Crystal; Space group; System; Theory; Remark; Result
Ag at the coincidence interface between Mo(110) and bilayer graphene; -; one solute per 1.12 nm² of interface, 16:22 surface-cell match, rotation angle 6.2°, graphene under -0.1% and -2.6% in-plane strain; rev-vdW-DF2; "the same calculation in r2SCAN missed its lab check; an idealized interface, with no sites tried inside the graphene"; Rice-Wang strengthening potency per solute atom for solute remaining on graphene after fracture (negative for an embrittler) 2.08 eV
the reaction Mo(CO)6* → Mo(CO)5* + CO* on Si-terminated tetragonal MoSi2(112) precovered with 19.4 Mo per nm²; -; 1.65 nm² cell; RPBE//rev-vdW-DF2; "an adsorbed state may be short-lived; only an estimate, as no saddle converged"; energy barrier for the surface reaction from the adsorbed initial state 0.14 eV
gaseous IrO2I2; -; name: diiododioxoiridium; binary-encounter-Bethe (BEB) theory on G0W0 levels//ωB97X-D3(BJ); not checked against measurements; "⟨σ_ion v⟩ for Maxwellian electrons at kT_e = 2 eV 6.5e-16 m³/s; ⟨σ_ion v⟩ for Maxwellian electrons at kT_e = 3 eV 5e-15 m³/s; ⟨σ_ion v⟩ for Maxwellian electrons at kT_e = 5 eV 3e-14 m³/s; ⟨σ_ion v⟩ for Maxwellian electrons at kT_e = 10 eV 1.4e-13 m³/s"
La at an W site in a-WSi2; -; mean value over the sites sampled; DFT-r2SCAN; "not checked against measurements; a learned potential made the glass"; ΔE_sub, reference: bulk La, bulk W 1.30 eV
hcp Co; P63/mmc; Co-vacancy-assisted migration of Co-site In, path: the lowest for long-range travel; RPBE; "a rival form or path lies close; this method missed its lab check"; "migration volume ΔVm = ∂Em/∂P 2.2 Å^3; biaxial strain sensitivity of the activation energy for migration, (001) plane, tension positive -18 meV/%; minimum strain derivative of the migration barrier over orientations, uniaxial stress along [100] (tensile strain positive) -41 meV/%; largest (most positive) strain coefficient of the migration energy among orientations, under uniaxial tension along [100] 50 meV/%"
ZB GaAs; -; W_Ga, q = -1; DFT-r2SCAN; -; "average net Bader charge of 4 arsenic atoms at a distance of 2.4 Å from the defect centre -0.66 e; average net Bader charge of 11 gallium atoms at a distance of 4.0 Å from the defect centre 0.64 e"
amorphous In-Ga oxide (In:Ga = 1:2); -; In atom (bonded to 6 O at 2.05 to 2.30 Å), defect-free, quenched sample 6; HSE06 on r2SCAN geometries; "such values missed their lab check, which had only other elements; a learned potential made the glass"; quadrupole coupling constant C_Q of ¹¹⁵In -210 MHz
clean monoclinic HfO2(-111) slab; -; "surface O atom (bonded to 2 Hf, and to Ti of the adsorbate; level with the adsorbate-free surface's top heavy atom) beside reacted TiI4 (split into I3Ti (on Hf and O) and I (on Hf)), surface concentration Γ = 0.76 nm⁻²"; HSE06 ΔSCF on r2SCAN+rVV10 geometries; "its lab check passed, but had no case like this; other products may be lower"; "O 1s BE (vs. E_vac of the adsorbate-free surface, one-point calibration to experiment) 535.75 eV; binding energy offset of the oxygen 1s photoemission peak from the substrate's own peak 0.26 eV"